reaction Ru(EtCp)(dmpd)* → Ru(cyclo[C(CH2CH3)CCHCHCH])(dmpd)* + H* on Ru(10-15), dmpd: 2,4-dimethylpentadienyl
functional: harmonic transition-state theory on r2SCAN+rVV10//rev-vdW-DF2
remark: the same calculation in rev-vdW-DF2 missed its lab check on barriers; the barrier may be far too high, as the path may not begin at the reactant's lowest pose
log10 of the forward rate coefficient in s⁻¹ at 200 °C: 2.6
log10 of the forward rate coefficient in s⁻¹ at 300 °C: 4.3
log10 of the forward rate coefficient in s⁻¹ at 400 °C: 5.6
log10 of the reverse rate constant in s⁻¹ at 300 °C, per site at unit coverages: -11.7
log10 of the reactive sticking probability at 300 °C: 0.0